DFT results

Task: estimate the r²SCAN result for substitutional In on the Ga site next to the Ga vacancy in β-Ga<sub>2</sub>O<sub>3</sub> [C2/m, monoclinic] (minimum-energy configuration at every charge state) (remark: not checked against measurements).
Answer: transition level above valence band (-1/-2) 1.23 eV, pressure coefficient of the transition level's height above the valence band (-1/-2) 16 meV/GPa and pressure coefficient of the transition level's depth below the conduction band (-1/-2) 29 meV/GPa

Q: What does HSE06-D3(BJ)//r2SCAN+rVV10 give for the reaction SiCl4(g) + H* → SiCl3* + HCl(g) (exchange with a surface group; the two bonds swap partners) at a surface Ge atom on Ge(111):H (1.25 nm² simulation cell) (remark: not checked against measurements)?
A: The activation barrier (from the adsorbed state) is 2.24 eV, the transition-state energy (relative to the separated reactants) is 1.85 eV, the reverse barrier (from the adsorbed products) is 2.01 eV and the overall barrier (largest rise from any state to a later one, desorption included) is 2.24 eV.

Task: estimate the ωB97M-V//ωB97X-D3(BJ) result for gaseous GeMe2I2 (name: diiododimethylgermane) (remark: not checked against measurements; probably a little low, as the bonds to iodine come out too short).
Answer: anion vertical detachment energy 2.58 eV

Task: estimate the r2SCAN+rVV10 result for a free-standing (100) film of 6 cation layers cut from polar orthorhombic (Pca21) HfO2 (polar axis c, with 3 H2O taken up on each face per 25 Å² cell) (remark: not checked against measurements; some molecules are loosely bound and turn easily; sensitive to the arrangement of H).
Answer: mean Bader charge of H2O bound to no cations (at the face with the higher vacuum level) -0.02 e